Calculated properties

Task: estimate the HSE06-D3(BJ)//r²SCAN+rVV10 result for the reaction Ru(dmbd)(CO)2* + H2 → Ru(dmbd)(CO)(H2)* + CO on amorphous HfO<sub>2</sub> surface with OH groups at a density of 6.7 nm⁻², following the adsorption step Ru(DMBD)(CO)<sub>3</sub> → Ru(DMBD)(CO)<sub>2</sub>* + CO (1.19 nm² supercell) (remark: not checked against measurements; one patch of a glass that a learned potential made; the precursor's own reaction is doubtful).
Answer: reaction energy (from the separated reactants to the adsorbed products) 0.88 eV and desorption energy of the gaseous product 0.32 eV

Q: What does r²SCAN+rVV10 give for the reaction O-H* + HfCp(NMe2)3 → O-Hf(NMe2)3* + CpH (with further changes of bonds; HfCp(NMe2)3 = (cyclopentadienyl)tris(dimethylamido)hafnium) on hydroxylated α-cristobalite SiO<sub>2</sub>(101) (4.9 single silanols/nm²) (1.63 nm² supercell) (remark: not checked against measurements; other bonds change too; the gaseous product is hardly bound there)?
A: The reaction energy (from the separated reactants to the adsorbed products) is -1.45 eV.

Q: What does r²SCAN+rVV10 give for the reaction MoCl5 → MoCl4* + Cl* at a full inhibitor layer of 1,3-diisopropylimidazol-2-ylidene (bound by IiPr → C9H15N2* + ½ H2; 1.7 per nm²) on bare TiN(100) surface (1.78 nm² supercell) (remark: not checked against measurements; its electronic state is in doubt)?
A: The reaction energy (from the separated reactants to the adsorbed products) is -3.62 eV.